PBEsol on HSE06 geometries run on rutile GeO2, missing Ge atom (v_Ge), charge -2, spin 1, about Ci symmetry, nucleus: Ge with 6 O at 1.85 to 1.90 Å, 1.9 Å from the atom with the most spin, mean of 2 alike finished: CQ(⁷³Ge) = 10.5 MHz, spin-up minus spin-down electron count in the atom's Voronoi cell = -0.007 electrons